{"compound": "monoclinic Cl4 Hg1 Pb1", "space_group": "C2/c", "method": "r²SCAN+rVV10", "average electron effective mass [m_e]": 0.80}
{"compound": "hexagonal In5 Sb1", "space_group": "P6̄2m", "method": "r2SCAN", "⟨q_Bader⟩(In) [e]": 0.09, "⟨q_Bader⟩(Sb) [e]": -0.45}
{"compound": "La2MnRu2", "space_group": "Immm", "method": "r2SCAN", "volume [Å³/atom]": 22}
{"compound": "orthorhombic La3 Rh4 Sn4", "space_group": "Immm", "method": "r2SCAN", "σ_abs/V for a small spherical nanoparticle in water at λ = 400–700 nm [μm²/μm³]": 15, "σ_abs/V for a small spherical nanoparticle in water at λ = 700–1350 nm [μm²/μm³]": 5.0}
{"compound": "tetragonal Ag1 F1 Ra1 Te1", "space_group": "P4/nmm", "method": "r²SCAN+rVV10", "E_f [eV per atom]": -2.2}
{"compound": "La2Ga4Al3", "space_group": "Cmce", "method": "r2SCAN", "unscreened Drude plasma energy [eV]": 3.53, "smallest principal value of unscreened ħω_p [eV]": 2.95, "lowest plasmon excitation energy [eV]": 13.62, "−Re(ε)/Im(ε) at a wavelength of 633 nm": 0.23, "solar energy absorption of an opaque layer [%]": 34, "luminous transmittance of a 10 nm thick film [%]": 14}
{"compound": "tetragonal As2 Bi1 Ca4", "space_group": "I4̄2d", "method": "r²SCAN+rVV10", "magnitude of e²qQ/h at the Bi site [MHz]": 149, "Bi NQR frequency ν_NQR (highest line) [MHz]": 24.8, "electric field gradient V_zz at As [×10²¹ V/m²]": -6.31, "η_Q(As)": 0.27, "magnitude of e²qQ/h at the As site [MHz]": 47.4, "As NQR frequency ν_NQR (highest line) [MHz]": 24.0}
{"compound": "monoclinic Na1 Pu2 S4 Y1", "space_group": "P2/m", "method": "r2SCAN", "minimum Y–S interatomic distance [Å]": 2.76, "minimum Na–S interatomic distance [Å]": 2.80, "minimum Pu–S interatomic distance [Å]": 2.81}